{"formula": "orthorhombic tungsten aluminum oxide WAlO4", "sg": "Cmmm", "case": "tantalum-on-tungsten substitution (Ta_W), 1-in-4 replacement", "xc": "r2SCAN", "remark": "doubtful: the cell's symmetry or starting geometry may have kept it from a lower structure", "substitution energy [eV]": -2.9}
{"formula": "triclinic vanadium gallium carbide V8GaC4", "sg": "P-1", "case": "neutral missing vanadium atom (Va_V) (site 2 of 4), pure-element reservoirs, 26-atom supercell", "xc": "r2SCAN", "formation energy [eV]": 3.5}
{"formula": "monoclinic barium bismuth sulfide Ba2Bi2S5", "sg": "C2/m", "case": "neutral missing sulfur atom (V_S) (site 2 of 3), pure-element reservoirs, 36-atom supercell", "xc": "r2SCAN+SOC", "remark": "doubtful: it includes the strain energy of another functional's geometry", "formation energy [eV]": 2.2}
{"formula": "triclinic V-W-Mo compound V3W3Mo", "sg": "P-1", "xc": "r2SCAN", "formation energy [eV/atom]": -0.1}
{"formula": "tetragonal iridium silicide Ir3Si", "sg": "I4/mcm", "case": "indium-on-iridium substitution (In_Ir) (13-fold site), 1-in-24 replacement", "xc": "PBEsol", "density of states within about 0.4 eV of the Fermi level [states/eV per atom]": 0.548}
{"formula": "trigonal RbGaSbH", "sg": "P3m1", "case": "neutral gallium on the antimony site (Ga_Sb), pure-element reservoirs, 36-atom supercell", "xc": "PET-OMat-S (machine-learned potential)", "formation energy [eV]": 1.4}
{"formula": "tetragonal magnesium scandium indium nitride MgSc2InN", "sg": "P4/mmm", "case": "neutral indium on the scandium site (In_Sc), 30-site supercell", "xc": "r2SCAN", "density of states within about 0.4 eV of the Fermi level [states/eV per atom]": 0.218}
{"formula": "V3Cr4", "sg": "R3m", "xc": "HSE06", "density of states within about 0.4 eV of the Fermi level [states/eV per atom]": 0.546}
{"formula": "trigonal titanium tin platinum selenide TiSnPt2Se8", "sg": "P3m1", "case": "neutral tin on the platinum site (Sn_Pt) (site 1 of 2), 36-site supercell", "xc": "r2SCAN+D3(BJ)", "mean outward shift of the defect site's first shell of neighbours [Å]": 0.164, "largest shift of a host atom [Å]": 0.183}
{"formula": "hexagonal hafnium gold gallium nitride Hf4AuGaN2", "sg": "P-6m2", "xc": "r2SCAN+SOC", "remark": "doubtful: it includes the strain energy of another functional's geometry", "formation energy [eV/atom]": -1.2}
{"formula": "rhombohedral rhodium manganese telluride RhMn3Te8", "sg": "R-3m", "xc": "PBEsol+SOC", "density of states within about 0.4 eV of the Fermi level [states/eV per atom]": 0.532, "largest spin moment on one atom [μB]": 3.153, "largest orbital moment on one atom, in size [μB]": 0.069}
{"formula": "triclinic CuGaCl2I2", "sg": "P1", "case": "neutral missing copper atom (V_Cu), 36-site supercell", "xc": "r2SCAN", "remark": "doubtful", "net spin moment of the cell [μB]": 1}
{"formula": "monoclinic ordered Ba0.5Sr0.25Ca0.25S", "sg": "P2/m", "xc": "HSE06", "computed widest gap near the Fermi level [eV]": 3.117, "computed gap between filled and empty levels [eV]": 3.117}
{"formula": "tetragonal titanium tantalum antimonide TiTaSb", "sg": "I4/mmm", "case": "(001) face, d_slab = 21.4 Å", "xc": "PET-OMat-S (machine-learned potential)", "surface energy [J/m2]": 0.6}
{"formula": "rhombohedral strontium tantalum niobium oxide Sr3TaNbO8", "sg": "R3m", "xc": "mBEEF", "mean electron effective mass [m_e]": 0.47}
{"formula": "MnRh4CuGa2", "sg": "P4/mmm", "case": "neutral Ga vacancy (site 1 of 2), 32-atom cell, from the pure elements", "xc": "PET-OMat-S (machine-learned potential)", "remark": "not the ground state", "formation energy [eV]": 3.4}
{"formula": "orthorhombic ordered In0.5Al0.5BP2", "sg": "Pmm2", "case": "neutral indium on the aluminum site (In_Al), 32-site supercell", "xc": "HISS", "computed widest gap near the Fermi level [eV]": 1.458, "computed gap between filled and empty levels [eV]": 1.458}
{"formula": "RbLiTeCl6", "sg": "P312", "case": "(11-20) surface, 9.9 Å film", "xc": "HSE12s", "computed band gap [eV]": 3.2}
{"formula": "monoclinic ruthenium nickel aluminum germanide Ru4NiAl2Ge3", "sg": "Cm", "xc": "r2SCAN", "mean distance from Ge to its 8 nearest neighbours [Å]": 2.574, "mean distance from Al to its 8 nearest neighbours [Å]": 2.586}
{"formula": "orthorhombic strontium lead sulfide SrPb4S5", "sg": "Immm", "xc": "PET-OMat-S (machine-learned potential)", "elastic Debye temperature [K]": 224.5}
{"formula": "NbCoGe", "sg": "Pnma", "case": "(010) surface, 3.7 Å film", "xc": "HSE06", "remark": "doubtful: it includes the strain energy of another functional's geometry", "surface energy [J/m2]": 2.4}
{"formula": "GeRhTe3", "sg": "R-3", "case": "sheet, 1 layer", "xc": "HSE06+D3", "mean distance to the nearest neighbour [Å]": 2.567, "height between the outermost atoms [Å]": 3.257, "lattice constant a [Å]": 6.738}
{"formula": "InGa5As4Sb2", "sg": "P3m1", "case": "neutral As-on-Ga antisite (site 2 of 5), 36-atom cell, from the pure elements", "xc": "HSE06", "remark": "doubtful: it includes the strain energy of another functional's geometry", "formation energy [eV]": 2.0}
{"formula": "tetragonal lanthanum palladium nitride La2PdN2", "sg": "I4/mmm", "xc": "r2SCAN", "density [g/cm³]": 7.660, "mean distance to the nearest neighbour [Å]": 2.224, "mean distance from Pd to its 2 nearest neighbours [Å]": 2.125}